Within HSE06, monoclinic Cs₂LuYSi₂S₈ (P2₁) is found to have a computed smallest direct band-gap energy E_g,dir of 4.03 eV.

Within r²SCAN+rVV10, trigonal YInP₂(011̄2) surface (P3m1) is found to have an E_surf of 0.97 J m⁻².

trigonal Th₂CuAl₂Si₃ (P3m1) was studied in r2SCAN, where its formation energy per atom equals -0.51 eV/atom.

Within HSE06, orthorhombic Cs₁₂Ag₅BiCuV₅Te₂₄ (F222) is found to have a computed band gap E_g of 0.68 eV.

The (221) surface of RbAg7Al7MoF32 (P1) was studied in r2SCAN, where its E_surf equals 0.54 J m⁻².

monoclinic Sr₄RhSn₂O₁₀ (P2₁/c) was studied in r2SCAN, where its computed band gap E_g equals 0.16 eV.

trigonal Pt₂Nb₁₄N₁₃ (P3m1) was studied in r2SCAN, where its computed band gap E_g equals 0.00 eV.

Within a learned potential, on slabs that it relaxed and DFT didn't, tetragonal Nb₂VO₃ (P4/mmm) is found to have an average surface energy of the equilibrium crystal shape from slabs relaxed with a machine-learned potential rather than DFT of 2.14 J m⁻², a surface area share of the dominant form in the equilibrium morphology (slabs relaxed by ML potential, not DFT) of 42 %, an equilibrium morphology flatness from MLFF-optimised slabs without DFT re-optimisation of 1, a Wulff shape elongation (MLIP-relaxed slabs, no DFT relaxation) of 1.33 and a sphericity of the equilibrium crystal shape from slabs relaxed with a machine-learning potential rather than DFT of 0.92.

Within r²SCAN+rVV10, cubic RhPd₃ZnIn₃ (Fd3̄m) is found to have a net magnetic moment μ of 0.00 μB/atom.

Within r2SCAN, tetragonal Mg₂WPt₉(112) surface (P4/mmm) is found to have an E_surf of 1.95 J m⁻².

Within r²SCAN+rVV10, hexagonal tantalum disulfide (TaS₂) (P6̄c2) is found to have a ρ of 6.66 g/cm³, a decomposition energy (negative if stable) of 14 meV/atom, an E_coh per atom of 6.03 eV/atom and a density of states at the Fermi level of 0.58 per eV per atom. In the lab, TaS2 (hexagonal) shows a density of 6.86 g/cm³ (298 K). In the lab, TaS2 (phase not stated) shows a cohesive energy of 5.87 eV per atom.

The (0001) surface of Sc2AuB3 (P-3m1) was studied in r2SCAN, where its workfunction equals 3.91 eV.

Within HSE06, ThB2O5 (I-42d) is found to have a computed band gap E_g of 5.57 eV.

Within r2SCAN, tetragonal MoPt₅Si(112) surface (P4/mmm) is found to have an E_surf of 1.56 J m⁻².

Within PBEsol, half-Heusler TaCoSn (F4̄3m) is found to have a V/N of 17.0 Å3/atom.

Within r2SCAN, monoclinic In₃₃Bi₃₁O(001) surface (Pm) (remark: on the second side of (001), O next to In, H to O) is found to have a dissociative adsorption barrier of gas-phase H₂O (r2SCAN) of 0.46 eV, a r²SCAN barrier height ΔE‡ for dissociating adsorbed H₂O of 0.64 eV, a r2SCAN TS energy for H₂O dissociation relative to the gas-phase molecule and clean surface of 0.46 eV and a r2SCAN final-state (FS) energy of H₂O split into neighbouring adsorbates of 0.40 eV.

orthorhombic Bi₁₂NiGa₁₁O₄₈ (Cmmm) was studied in HSE06, where its formation energy per atom equals -1.14 eV/atom.

The (10-12) surface of MnAs2O6 (P-31m) was studied in r²SCAN+U, where its valence band maximum below the vacuum level equals 6.33 eV.

Within r2SCAN, hexagonal Sc₃B₄Sb (P6̄m2) is found to have a V/N of 13.0 Å3/atom.

Within r²SCAN+rVV10, monoclinic Li₂GdSiN₃ (C2/m) is found to have a net magnetic moment μ of 0.00 μB/atom.

Within r²SCAN+rVV10, BaSrO2 (R-3m) is found to have a shear modulus of 47 GPa and a modulus of elasticity of 120 GPa.

Zr3Ni (Cmcm) was studied in revTPSS, where its net magnetic moment μ equals 0.00 μB/atom.

tetragonal KTlBa₅Nb₈O₂₆ (P4/mmm) was studied in r2SCAN, where its formation energy per atom equals -2.97 eV/atom.

The (213) facet of tetragonal copper selenophosphate (Cu₃PSe₄) (I4̄2m) was studied in r²SCAN+rVV10 (remark: may be polar), where its E_surf equals 0.54 J m⁻².